First-principles data

compound & symmetry & functional & shear modulus [GPa] & Young's modulus [GPa] \\
\hline
tetragonal Pd$_{2}$Ag$_{2}$Al & I4/mmm & DFT (r2SCAN) & 48 & 128 \\
spinel ZnIn2O4 & Fd-3m & r2SCAN+rVV10 & 64 & 169 \\
tetragonal TaFe$_{2}$B$_{2}$ & P4/mbm & DFT (r2SCAN) & 94 & 247 \\
orthorhombic GeRu$_{3}$O$_{8}$ & Immm & DFT (r2SCAN) & 113 & 296 \\
orthorhombic Sc$_{3}$Hf$_{2}$Sb$_{3}$ & Pnma & r2SCAN+rVV10 & 53 & 136 \\
monoclinic Ag$_{16}$Zn$_{8}$CoSn$_{7}$Te$_{8}$S$_{24}$ & Cm & r2SCAN+rVV10 & 16 & 45 \\
HoAl3 & Pm-3m & DFT (r2SCAN) & 73 & 171 \\
hexagonal Zr$_{5}$Pb$_{3}$Ge & P6$_{3}$/mcm & DFT (r2SCAN) & 70 & 172 \\
cubic In$_{31}$ZrN$_{32}$ & Pm$\bar{3}$m & DFT (r2SCAN) & 105 & 265 \\
BaHf(PO4)2 & C2/m & r2SCAN+rVV10 & 39 & 98 \\
triclinic Si$_{2}$Te & P$\bar{1}$ & r2SCAN+U+rVV10 & 23 & 55 \\
orthorhombic SrAg$_{2}$GeSe$_{4}$ & I222 & r2SCAN+rVV10 & 16 & 43 \\
orthorhombic Pd$_{3}$Te$_{2}$ & Cmcm & DFT (r2SCAN) & 27 & 76 \\
orthorhombic ordered Cd$_{0.5}$Zn$_{0.5}$Sb & P2$_{1}$2$_{1}$2$_{1}$ & r2SCAN+rVV10 & 27 & 68 \\
orthorhombic Pd$_{4}$Sn & Cmmm & DFT (r2SCAN) & 35 & 98 \\
cubic Mg$_{4}$Al$_{6}$O$_{13}$ & I$\bar{4}$3m & DFT (r2SCAN) & 50 & 132 \\
rhombohedral GaMoF$_{6}$ & R$\bar{3}$ & r2SCAN+U & 32 & 74 \\
tetragonal MgV$_{2}$Ru$_{3}$ & P4/mmm & r2SCAN+rVV10 & 114 & 288 \\
orthorhombic Sr$_{3}$Ir$_{2}$Sn$_{2}$ & Pbcm & DFT (r2SCAN) & 30 & 78 \\
Sc2V3O8 & P-1 & r2SCAN+U & 76 & 202 \\
YThPd2 & Amm2 & DFT (r2SCAN) & 21 & 58 \\
triclinic Hf$_{8}$Zr$_{7}$TaO$_{32}$ & P1 & DFT (r2SCAN) & 108 & 280 \\
tetragonal Eu$_{2}$OsH$_{5}$ & I4mm & DFT (r2SCAN) & 34 & 85 \\
monoclinic Y$_{8}$Sc$_{23}$VO$_{48}$ & P2 & DFT (r2SCAN) & 79 & 207 \\